DFT results

Calculations on KTlAgTaSe4 (I222) with DFT-PBEsol yield an average ε∞ of 7.973 and a directionally averaged long-wavelength refractive index of 2.824. With DFT-HSE06, we obtain for Ag₂In₂Sb (P3̄m1) a computed band gap Eg of 0.00 eV. With DFT-PBEsol, we obtain for ordered AlAs₀.₂Sb₀.₈ (R3m) (-1.6% biaxial strain in the (0001) plane) a frequency of the lowest Γ-point optical mode (negative values denote imaginary frequencies) of 36.50 1/cm, an average lattice thermal conductivity at 300 K of 24.70 W/(m·K), a 300 K lattice thermal conductivity (LTC) transverse to the c axis of 26.15 W/(m·K) and an orientation-averaged phonon thermal conductivity at 300 K for isotopically pure material of 25.06 W/(m·K). With r²SCAN+rVV10+SOC, we obtain for IrRhZnGa (F4̄3m) a heat of formation of -0.53 eV per atom. With optB86b-vdW, we obtain for Fr₂Li₃I₂Br₃ (C2/m) (remark: doubtful: it includes the strain energy of another functional's geometry) a heat of formation of -1.77 eV per atom. With DFT-r2SCAN, we obtain for LaNi₂P₂ (I4/mmm) (remark: doubtful: it relaxed to a cell whose proportions differ from the given one's by over 8%) a density of electronic states g(E) within roughly 0.4 eV on either side of the Fermi level of 0.657 states/eV per atom. Calculations on AuAlS2 (R-3m) with rev-vdW-DF2 yield a θD from the mean sound velocity of 273.8 K. Calculations on WRu₃Si₄ (R3) with r²SCAN+D3(BJ) yield a density of electronic states g(E) within roughly 0.2 eV on either side of the Fermi level of 0.520 states/eV per atom. Calculations on Mg2Zn2TeS3 (Cm) with DFT-PBEsol yield a modulus of rigidity (Hill average) of 21.72 GPa, a VRH-averaged elastic modulus E of 57.98 GPa, a νH of 0.335, a longitudinal wave speed cL in a polycrystal of 4.901 km s⁻¹ and a shear sound speed (polycrystalline) of 2.442 km s⁻¹. With AFQMC, we obtain for KAlS2 (Ama2) a cohesive energy of 4.098 eV per atom. With SevenNet-l3i5 (machine-learned potential), we obtain for Ag2GeSiS4 (Fmm2) a heat of formation of -0.31 eV per atom. With PBE0-1/3, we obtain for PbSnSSe (R3m) a computed band gap Eg of 1.04 eV. Calculations on orthorhombic PdSi (-3.6% biaxial strain in the (100) plane) with DFT-r2SCAN (remark: without LO-TO splitting) yield a top zone-centre optical mode of 394 1/cm. With TPSS, we obtain for VPd₅Zn (P4/mmm) a computed band gap Eg of 0.00 eV. With DFT-r2SCAN, we obtain for ZrMo₂SiC₄ (P3m1) (-0.5% biaxial strain in the (10-10) plane) a computed band gap Eg of 0.00 eV. With HSE06+BSE, we obtain for Mg2SnO4 (Cmc21) a refractive index at λ = 589 nm from the Bethe–Salpeter equation of 2.004.